First-principles data

| Formula | System | Theory | Remark | Result |
|---|---|---|---|---|
| (0001)-oriented crystalline SiO2 (α-quartz) with 9.7 geminal surface hydroxyls per nm² | C atom (in C3H9Si; bonded to 3 H and Si; one of 3 alike) of the adsorbed product of the step O-H* + SiMe3(NMe2) → O-SiMe3* + HNMe2, coverage 0.70 per nm² | HSE06 ΔSCF on r2SCAN+rVV10 geometries | its lab check passed, but had no case like this; the product may have lower forms | C 1s core-level binding energy (CLBE, from the surface's pre-adsorption vacuum level, aligned to one measured peak) 289.67 eV |
| bare Ru(0001) surface | C atom (bonded to H, 2 C and Hf; one of 9 alike) of intact adsorbed HfCp2Cl2, coverage 0.99 per nm² | RPBE ΔSCF on r2SCAN+rVV10 geometries | its lab check passed, but had no case like this; at best metastable, as a reacted form is lower | C 1s core-level binding energy relative to E_F (calibrated against one experimental peak) 284.59 eV |
| bare Mo(110) surface | C atom (bonded to 3 C and Ru; C-C 1.41 to 1.50 Å, C-Ru 2.20 Å; one of 2 alike) of intact adsorbed (2,4-dimethylpentadienyl)(ethylcyclopentadienyl)ruthenium, coverage 0.89 per nm² | r2SCAN ΔSCF on r2SCAN+rVV10 geometries | its lab check passed, but had no case like this; partly dissociated, with a bond stretched by over 18% | C 1s core-level binding energy relative to E_F (calibrated against one experimental peak) 284.84 eV |